{"compound": "wurtzite aluminium nitride", "system": "vacancy–hafnium complex (V(Al)–Hf(Al)), charge +1, spin 3/2, about Cs symmetry, nucleus: Al with 4 N at 1.87 to 1.89 Å, 1.89 Å from the atom with the most spin, mean of 2 alike", "method": "DFT-HSE06", "remark": "the ground state is unsure", "²⁷Al nuclear quadrupole coupling constant (NQCC) [MHz]": 4.05, "η_EFG": 0.23, "local spin population from Voronoi analysis [electrons]": 0.004, "site-projected net spin of s character (PAW sphere) [electrons]": -0.003, "p-orbital spin population in the atom's PAW sphere [electrons]": -0.004, "integrated d spin density inside the atomic PAW sphere [electrons]": 0.005}